bare α-Al2O3(0001), surface Al atom (bonded to 3 O, and to C of the adsorbate; 0.5 Å above the adsorbate-free surface's top heavy atom) beside reacted AlMe2(OiPr) (split into C4H10AlO (on Al and O) and CH3 (on Al)), coverage 0.73 per nm² by HSE06 ΔSCF on r2SCAN+rVV10 geometries (remark: its lab check passed, but had no case like this; other products may be lower) → Al 2p3/2 CLS relative to the substrate component -0.58 eV